{"formula": "intermetallic WPd3", "sg": "Fmmm", "xc": "r2SCAN", "electronic DOS in a window of about ±0.4 eV centered on the Fermi energy [states/eV per atom]": 0.610, "Γ-point frequency of the computational cell's topmost phonon branch [cm^-1]": 248.8}
{"formula": "Sc2TiNbO7", "sg": "Cm", "xc": "AM05+U", "remark": "doubtful: a missing or small moment may come from starting with too little spin, or none", "electronic DOS in a window of about ±0.4 eV centered on the Fermi energy [states/eV per atom]": 0.297}
{"formula": "intermetallic Y2Zr2ZnCd3", "sg": "I4mm", "xc": "r2SCAN", "electronic DOS in a window of about ±0.4 eV centered on the Fermi energy [states/eV per atom]": 0.796, "Γ-point frequency of the computational cell's topmost phonon branch [cm^-1]": 184.5, "enthalpy of mixing ΔH_mix from the P4/mmm end members YZrZn2 and YZrCd2 [meV atom⁻¹]": 15.37}
{"formula": "TiMoS4", "sg": "Pm", "xc": "rVV10", "electronic DOS in a window of about ±0.4 eV centered on the Fermi energy [states/eV per atom]": 0.621}
{"formula": "Hf3TaIn8", "sg": "I4/mmm", "xc": "rev-vdW-DF2", "electronic DOS in a window of about ±0.4 eV centered on the Fermi energy [states/eV per atom]": 0.602}
{"formula": "intermetallic TaNb2", "sg": "Fd-3m", "xc": "PBEsol", "electronic DOS in a window of about ±0.4 eV centered on the Fermi energy [states/eV per atom]": 0.907, "GH [GPa]": 63.10, "modulus of elasticity (Hill average) [GPa]": 170.8, "stiffness matrix element C11 [GPa]": 286.1, "stiffness matrix element C12 [GPa]": 147.8, "stiffness matrix element C44 [GPa]": 59.35}
{"formula": "zirconium molybdenum nitride ZrMoN2", "sg": "P-6", "xc": "HSE06", "electronic DOS in a window of about ±0.4 eV centered on the Fermi energy [states/eV per atom]": 0.155}
{"formula": "scandium cobalt boride ScCo3B2", "sg": "P6/mmm", "xc": "r2SCAN+rVV10", "electronic DOS in a window of about ±0.4 eV centered on the Fermi energy [states/eV per atom]": 0.549}
{"formula": "intermetallic Mg2TiPb", "sg": "C2/m", "xc": "r2SCAN+SOC", "electronic DOS in a window of about ±0.4 eV centered on the Fermi energy [states/eV per atom]": 0.626}
{"formula": "intermetallic V4FeW3", "sg": "Im-3m", "xc": "HSE06", "electronic DOS in a window of about ±0.4 eV centered on the Fermi energy [states/eV per atom]": 0.397, "Γ-point frequency of the computational cell's topmost phonon branch [cm^-1]": 331.6}
{"formula": "barium chloride Ba2Cl5", "sg": "Ibam", "xc": "PBEsol", "electronic DOS in a window of about ±0.4 eV centered on the Fermi energy [states/eV per atom]": 0.208, "GH [GPa]": 17.40, "modulus of elasticity (Hill average) [GPa]": 44.88, "ν_VRH": 0.290, "vL (polycrystal) [km/s]": 3.839, "aggregate shear-wave velocity VS [km/s]": 2.088}
{"formula": "intermetallic CsAg2Bi", "sg": "Pmmn", "case": "fixed CsNa2Bi cell", "xc": "r2SCAN", "electronic DOS in a window of about ±0.4 eV centered on the Fermi energy [states/eV per atom]": 0.161, "Γ-point frequency of the computational cell's topmost phonon branch [cm^-1]": 121.5}